| formula | system | method | lowest Y–F WBI | maximum Y–F bond order (Wiberg) | min. Y–O(aqua) Wiberg bond order (WBO) | max Wiberg BO for Y–aqua bonds |
|---|---|---|---|---|---|---|
| monoanion [YF4(H2O)3]⁻ in water solution | distorted capped trigonal prismatic, singlet | ωB97M-V/SMD//B3LYP-D4 with no outer waters | 0.39 | 0.56 | 0.20 | 0.25 |